w-AlN, Mg–Mg defect pair (Mg_Al–Mg_Al), charge -1, spin 1/2, about Cs symmetry, nucleus: Al with 4 N at 1.86 to 1.89 Å, 1.86 Å from the atom with the most spin, mean of 2 alike
functional: DD-PBE0 on HSE06 geometries
remark: the isotropic part lacks core polarization
isotropic ²⁷Al hyperfine coupling a: -26.0 MHz
axial ²⁷Al hyperfine coupling b (A∥ = a + 2b): 0.72 MHz

alpha-Al2O3 [R-3c], C on O's site next to Ge on Al's site, charge +1, spin 1, about C1 symmetry, nucleus: Al with 5 O at 1.82 to 2.04 Å and 1 C at 2.11 Å, 2.11 Å from the atom with the most spin
functional: DD-PBE0 on HSE06 geometries
remark: the isotropic part lacks core polarization
isotropic ²⁷Al hyperfine coupling a: 16.1 MHz
axial ²⁷Al hyperfine coupling b (A∥ = a + 2b): 4.36 MHz